First-principles data

r²SCAN gives Pd3Pt2Ag3 (Immm) a permittivity at 633 nm (ε1) of -11 and a permittivity at 633 nm (ε2) of 18.
r²SCAN predicts that MgTiRhIr (F-43m) has a permittivity at 633 nm (ε1) of 3.3 and a permittivity at 633 nm (ε2) of 18.
r2SCAN+rVV10 gives Ba5InBr5 (C2/m) a permittivity at 633 nm (ε1) of 1.7 and a permittivity at 633 nm (ε2) of 4.2.
r²SCAN predicts that La2NiAs2 (P63/mmc) has a permittivity at 633 nm (ε1) of 9.0 and a permittivity at 633 nm (ε2) of 18.
r²SCAN gives CrCoPt2 (I4/mmm) a permittivity at 633 nm (ε1) of -9.9 and a permittivity at 633 nm (ε2) of 29.
r²SCAN gives Ca4In2O (I4_1/amd) a permittivity at 633 nm (ε1) of -0.11 and a permittivity at 633 nm (ε2) of 20.
r²SCAN gives Nb2VZn (P4/mmm) a permittivity at 633 nm (ε1) of -0.09 and a permittivity at 633 nm (ε2) of 28.
r²SCAN gives RuPt (Pmmn) a permittivity at 633 nm (ε1) of -34 and a permittivity at 633 nm (ε2) of 38.
r²SCAN predicts that Sc2Ga2Al (P4/mbm) has a permittivity at 633 nm (ε1) of -2.1 and a permittivity at 633 nm (ε2) of 19.
r²SCAN predicts that Ru2B3 (P6_3/mmc) has a permittivity at 633 nm (ε1) of 7.9 and a permittivity at 633 nm (ε2) of 12.
r²SCAN predicts that Pt3Au5 (P2/m) has a permittivity at 633 nm (ε1) of -12 and a permittivity at 633 nm (ε2) of 16.
r²SCAN gives ordered Zr2.5Ti2.5Ge3 (Amm2) a permittivity at 633 nm (ε1) of 7.6 and a permittivity at 633 nm (ε2) of 25.